First-principles data

cubic diamond (carbon), substitutional Sb dopant (Sb_C), charge-neutral, 1 unpaired spin | r2SCAN meta-GGA (remark: rough, as its electronic state depends on the k-points; the force constants are rough; sensitive to a small gap between the defect's levels) | Sb–C bond-stretching force constant (3 nearest C neighbours): 33.7 eV/Å² | k_stretch(Sb–C) for the 4th nearest C: 31.4 eV/Å²